Calculations on WMo2Si6 (C222, #21) (-1.5% uniaxial strain along [010]) with HSE06 hybrid DFT yield a calculated band gap of 0.4 eV.

Calculations on ordered Cd0.5Hg0.5S (Cm, #8) with DFT (PBEsol) (remark: doubtful: the gap is so narrow that the bands may be crossed or inverted) yield a calculated band gap of 0.1 eV.